First-principles data

Compound; Space group; System; Method; Remark; E_f [eV]
N1 Zr4; No. 221; neutral zirconium vacancy (12-fold site), 40-atom supercell, N-rich conditions; DFT-r2SCAN; doubtful; 1.29